DFT results

ordered Hg₀.₅Zn₀.₅Se [P6₃mc] by DFT (r2SCAN) => lowest optical phonon at the zone centre (negative if imaginary) 22.08 cm⁻¹
wurtzite boron monophosphide, at 10 GPa by PET-MAD-S 1.6 (machine-learned potential) => lowest optical phonon at the zone centre (negative if imaginary) 226.4 cm⁻¹
ordered Ta₀.₅Nb₀.₅Al₃ [C2/m] by MACE-MPA-0 (machine-learned potential) => lowest optical phonon at the zone centre (negative if imaginary) 149.2 cm⁻¹
wurtzite boron nitride, +2% biaxial strain in the (10-10) plane, other dimensions held by PET-OMat-S (machine-learned potential) => lowest optical phonon at the zone centre (negative if imaginary) 452.8 cm⁻¹
InBN2 [P3m1] by DFT-PBEsol => lowest optical phonon at the zone centre (negative if imaginary) 20.93 cm⁻¹
thortveitite-type magnesium diarsenate [C2/m], -1.5% biaxial strain in the (010) plane by PET-OMat-S (machine-learned potential) => lowest optical phonon at the zone centre (negative if imaginary) -105.2 cm⁻¹
B2 GaCo [Pm3̄m], +1% biaxial strain in the (110) plane by SevenNet-0 (machine-learned potential) => lowest optical phonon at the zone centre (negative if imaginary) 174.1 cm⁻¹
ZrTa [Cmmm] by DFT-PBE => lowest optical phonon at the zone centre (negative if imaginary) 12.68 cm⁻¹
BaSrIn6 [Fm-3m] by PET-MAD-S 1.6 (machine-learned potential) => lowest optical phonon at the zone centre (negative if imaginary) -37.60 cm⁻¹
YGa₄N₅ (yttrium gallium nitride) [C2/m] by MACE-MPA-0 (machine-learned potential) => lowest optical phonon at the zone centre (negative if imaginary) -145.5 cm⁻¹
PdMnSi (palladium manganese silicide) [P6̄2m] by PET-OMat-S (machine-learned potential) => lowest optical phonon at the zone centre (negative if imaginary) 82.01 cm⁻¹
ordered MoS₁.₅Se₀.₅ [P3m1], +3% uniaxial strain along [1-100] by GFN1-xTB (tight binding) (remark: doubtful: it relaxed to a cell whose proportions differ from the given one's by over 8%) => lowest optical phonon at the zone centre (negative if imaginary) 18.70 cm⁻¹